Computed values

When Al3 Ga1 Se6 (No. 8) is calculated with PBEsol+D3(BJ), the hole mass (harmonic mean over directions) is 0.533 m_e.
When Ba3 O6 W1 (No. 148) is calculated with r2SCAN+rVV10 (remark: doubtful), the hole mass (harmonic mean over directions) is 3.975 m_e.
We ran BEEF-vdW on Ga2 S1 Si1 (No. 122) (remark: doubtful) and found that its hole mass (harmonic mean over directions) is 0.363 m_e.
We ran DFT-r2SCAN on Mg2 Pb1 Se2 Sn2 Te3 (No. 71) and found that its hole mass (harmonic mean over directions) is 0.136 m_e.